Simulation summary

Hg2Cd3SeS4 in I-4m2; r²SCAN+rVV10; shear modulus of elasticity: 14 GPa; tensile modulus: 38 GPa
BeB2O4 in Cc; r²SCAN; mean atomic volume: 7 Å³/atom
TlScO3 in R3c; r²SCAN; shear modulus of elasticity: 63 GPa; tensile modulus: 167 GPa
Ba12Zn12ZrTiS28 in I4/m; HSEsol; ΔHf: -1.7 eV/atom
AuCd16Ge8Si8P31 in P1; r²SCANh; ΔHf: -0.2 eV/atom
Cs3Ga7Ge6As4 in F-43m; HSE06; theoretical Eg (direct): 0.16 eV
LaY2W2N7(010) surface in Cmc21; r²SCAN; specific surface energy: 1.2 J/m2
Ca2PdAu in P4/mmm; r²SCAN; B0: 58 GPa
Pb2SbF7 in Cmc21; HSE06; theoretical E_gap: 5.7 eV
Th2TeSe in R-3m; r²SCAN+rVV10; net magnetic moment μ: 0.0 μB per atom
Pt3Rh4Se13 in P3; r²SCAN+rVV10; ΔHf: -0.4 eV/atom
V3Ni10Ga in C2/m; HSE06; theoretical E_gap: 0.0 eV
Na2La14Ge7Te8 in R-3m; r²SCAN; weighted surface energy of the Wulff shape: 0.37 J/m2; Wulff area fraction of the main facet family: 53 %; flatness of the equilibrium crystal shape: 3.02; degree of elongation of the equilibrium particle shape: 1; formation energy of a 5 nm nanoparticle: -1.316 eV/atom
Pr2ZrIr in P4/nmm, element: Ir; r²SCAN; surface energy for the energetically favored orientation and termination: 0.74 J/m2; electron work function for the energetically most favorable surface orientation and termination: 2.83 eV; proportion of iridium on the lowest-energy crystal face as viewed from above: 0.00 %
Na2TaNbTe4 in P-6m2; r²SCAN+rVV10; mean atomic volume: 25 Å³/atom
SrCd2As6O18 in R-3m; r²SCAN+rVV10; mean atomic volume: 11 Å³/atom
Ti24N31 in C2/m; r²SCAN; ΔHf: -1.7 eV/atom
beryllium tungstate (BeWO4) in P63mc; HSE06; mean atomic volume: 20 Å³/atom
Ru4Rh5 in I4/mmm; r²SCAN; shear modulus of elasticity: 188 GPa; tensile modulus: 468 GPa
KBaHfNbO6 in F-43m; r²SCAN; ΔHf: -3.2 eV/atom
Al2Ge2O7 in P21/c; r²SCAN; ΔHf: -2.4 eV/atom
LiHgZn2AlS5 in P1; HSE06; theoretical E_gap: 3.2 eV
KNaGa2Ti4O12 in P21/m; r²SCAN; density: 3.85 g/cm3; decomposition energy ΔEd (compound minus competing phases): 40 meV per atom; cohesive energy Ec: 5.84 eV/atom
Zr4Pb3C2 in P-6m2; r²SCAN; B0: 93 GPa
TlMgB5O10 in P21/c; r²SCAN; density: 4.82 g/cm3; decomposition energy ΔEd (compound minus competing phases): 25 meV per atom; cohesive energy Ec: 6.09 eV/atom
CsTi24Ta6Ga9C18O6 in P-62m; r²SCAN (remark: the magnetic order is undecided); net magnetic moment μ: 0.0 μB per atom
CuAgAl in P4/nmm; r²SCAN; net magnetic moment μ: 0.0 μB per atom
Hf4Ta2InPbB8 in P3m1; r²SCAN; density: 11.92 g/cm3; decomposition energy ΔEd (compound minus competing phases): 96 meV per atom; cohesive energy Ec: 6.78 eV/atom; density of states at the Fermi level: 0.21 per eV per atom
Ta7Nb2Bi2 in I4/mmm; r²SCAN; net magnetic moment μ: 0.0 μB per atom
Sc6Hf15C19 in P-3; r²SCAN; B0: 190 GPa
Sc2ZnTe in Cmcm; r²SCAN (remark: the magnetic order is undecided); net magnetic moment μ: 0.1 μB per atom
Ni9Pt2Sb in P-3m1; r²SCAN; density: 11.87 g/cm3; decomposition energy ΔEd (compound minus competing phases): 37 meV per atom; cohesive energy Ec: 4.70 eV/atom; density of states at the Fermi level: 0.94 per eV per atom